## Mg2CdSn3O6 (Cm, No. 8)
MACE-MPA-0+D3(BJ) (machine-learned potential) results
remark: without LO-TO splitting
highest phonon wavenumber at q = 0 (without LO–TO splitting): 540 1/cm

## Os4Rh5 (I4/mmm, No. 139)
PET-OMat-S (machine-learned potential) results
remark: without LO-TO splitting
highest phonon wavenumber at q = 0 (without LO–TO splitting): 226 1/cm

## C8H4N2Se2 (P2_1/c, No. 14)
HSE06+D3 results
remark: without LO-TO splitting
highest phonon wavenumber at q = 0 (without LO–TO splitting): 3224 1/cm

## ordered HgS0.25Te0.75 (P3m1, No. 156)
DFT (PBEsol) results
remark: without LO-TO splitting
highest phonon wavenumber at q = 0 (without LO–TO splitting): 238 1/cm

## Ti2MnFeIr2Al2 (P-4m2)
rVV10 results
remark: without LO-TO splitting
highest phonon wavenumber at q = 0 (without LO–TO splitting): 378 1/cm

## MgAu2Zn6 (C2/m)
SevenNet-0 (machine-learned potential) results
remark: without LO-TO splitting
highest phonon wavenumber at q = 0 (without LO–TO splitting): 207 1/cm

## K2CdSiSe4 (I-42m, No. 121)
DFT (PBEsol) results
remark: without LO-TO splitting
highest phonon wavenumber at q = 0 (without LO–TO splitting): 426 1/cm

## AlBi3Mo4N12 (C2, No. 5)
PET-OMAD-S (machine-learned potential) results
remark: without LO-TO splitting
highest phonon wavenumber at q = 0 (without LO–TO splitting): 975 1/cm

## In3Al2N2As3 (Imm2, No. 44)
PET-MAD-S 1.6+D3(BJ) (machine-learned potential) results
remark: without LO-TO splitting
highest phonon wavenumber at q = 0 (without LO–TO splitting): 503 1/cm

## ordered Mg0.5Zn0.5S0.5Se0.5 (R3m, No. 160), -2% isotropic strain within the (10-10) plane
DFT (PBEsol) results
remark: without LO-TO splitting
highest phonon wavenumber at q = 0 (without LO–TO splitting): 364 1/cm

## Sr2Au2InGa5 (C2)
DFT (PBEsol) results
remark: without LO-TO splitting
highest phonon wavenumber at q = 0 (without LO–TO splitting): 208 1/cm

## Cr6FePt5 (Immm)
PET-OMat-S (machine-learned potential) results
remark: without LO-TO splitting
highest phonon wavenumber at q = 0 (without LO–TO splitting): 292 1/cm

## Hf2ZrPd4Ge2Si2 (Immm, No. 71)
PET-OMat-S (machine-learned potential) results
remark: without LO-TO splitting
highest phonon wavenumber at q = 0 (without LO–TO splitting): 358 1/cm

## Mg6TiS8 (Fm-3m, No. 225)
DFT (PBEsol) results
remark: without LO-TO splitting
highest phonon wavenumber at q = 0 (without LO–TO splitting): 359 1/cm

## V2ZrTaW4Si4 (Amm2, No. 38)
PET-MAD-S 1.6 (machine-learned potential) results
remark: without LO-TO splitting
highest phonon wavenumber at q = 0 (without LO–TO splitting): 463 1/cm

## matlockite-type BaFCl (P4/nmm, No. 129)
PET-OMat-S (machine-learned potential) results
remark: without LO-TO splitting
highest phonon wavenumber at q = 0 (without LO–TO splitting): 270 1/cm

## Pt2NiAg3 (C2/m, No. 12)
PET-OMat-S (machine-learned potential) results
remark: without LO-TO splitting
highest phonon wavenumber at q = 0 (without LO–TO splitting): 197 1/cm

## BaSr2SnO (P4/mmm)
BLYP results
remark: without LO-TO splitting
highest phonon wavenumber at q = 0 (without LO–TO splitting): 233 1/cm

## Al8Pb (I4/mmm, No. 139)
PET-MAD-S 1.6 (machine-learned potential) results
remark: without LO-TO splitting
highest phonon wavenumber at q = 0 (without LO–TO splitting): 298 1/cm

## Ni3AgCu2Au2 (R3m)
MACE-MPA-0 (machine-learned potential) results
remark: without LO-TO splitting
highest phonon wavenumber at q = 0 (without LO–TO splitting): 199 1/cm

## Ba2CdPb7 (P-4m2, No. 115)
PET-OMat-S (machine-learned potential) results
remark: without LO-TO splitting
highest phonon wavenumber at q = 0 (without LO–TO splitting): 103 1/cm

## LaZn2SbAs (P4/nmm, No. 129)
DFT (PBEsol) results
remark: without LO-TO splitting
highest phonon wavenumber at q = 0 (without LO–TO splitting): 204 1/cm

## Pb4Sn4SeTe7 (R3m)
MACE-MPA-0 (machine-learned potential) results
remark: without LO-TO splitting
highest phonon wavenumber at q = 0 (without LO–TO splitting): 147 1/cm

## Ta6NiAs2 (P-62m, No. 189)
SevenNet-l3i5 (machine-learned potential) results
remark: without LO-TO splitting
highest phonon wavenumber at q = 0 (without LO–TO splitting): 287 1/cm